{"compound": "MgV4S8 (001) surface", "space_group": "No. 216", "system": "9.7 Å thick film", "method": "r2SCAN", "maximum spin magnetic moment on a single atom [Bohr magnetons]": 1.676}